Calculated properties

CeSn in P6$_3$/mmc, (10$\bar{1}$0) facet, 7.5-Å-thick slab by BEEF-vdW => E$_{vac}$ − E$_F$ 4.24 eV
Ti2CrZn in P4/mmm, (110) surface, 6.5 Å film by PBEsol => E$_{vac}$ − E$_F$ 4.40 eV
SrAgZn$_2$In in Imm2, (010) facet, 8.7-Å-thick slab by BEEF-vdW => E$_{vac}$ − E$_F$ 3.59 eV
SrPdNiGa$_5$ in Imm2, (010) facet, 17.8-Å-thick slab by HSE12s => E$_{vac}$ − E$_F$ 3.90 eV
Ca3Mg4La in P4/mmm, (110) surface, 13.8 Å film by MS0 => E$_{vac}$ − E$_F$ 3.04 eV
CeN in Fm$\bar{3}$m, (110) facet, 8.8-Å-thick slab by optPBE-vdW => E$_{vac}$ − E$_F$ 2.62 eV
Ba$_3$AlN$_3$ in P6$_3$/m, (11$\bar{2}$0) facet, 8.0-Å-thick slab by PBEsol+D3(BJ) => E$_{vac}$ − E$_F$ 1.54 eV
TaNiAl$_2$, slab model of the (110) surface, thickness ≈ 8 Å, indices referred to the ordered cell, Ge substituted for the outermost Al by r²SCAN => E$_{vac}$ − E$_F$ 4.18 eV
HfNb$_3$CN$_2$ in Imm2, (100) facet, 11.0-Å-thick slab by N12 => E$_{vac}$ − E$_F$ 2.92 eV
Ca$_6$ZnAl in I4/mmm, (100) facet, 5.3-Å-thick slab by HSE06 => E$_{vac}$ − E$_F$ 2.96 eV
CrRh$_3$, slab model of the (100) surface, film thickness ~8 Å by MS1 (remark: doubtful) => E$_{vac}$ − E$_F$ 4.83 eV
BaAu2 in I41/amd, (110) surface, 4.7 Å film by EV93 => E$_{vac}$ − E$_F$ 2.27 eV
PdZn3 in I4/mmm, (100) surface, 5.7 Å film by HSE06 => E$_{vac}$ − E$_F$ 4.26 eV
Y$_6$N$_5$F in C2/m, (010) facet, 10.3-Å-thick slab by HSE06 => E$_{vac}$ − E$_F$ 3.07 eV
BaPd$_2$Al$_5$ in Immm, (010) facet, 18.3-Å-thick slab by HSE06 => E$_{vac}$ − E$_F$ 3.37 eV
Sc$_3$BiTe$_2$ in Immm, (001) facet, 12.4-Å-thick slab by HSE12s => E$_{vac}$ − E$_F$ 3.17 eV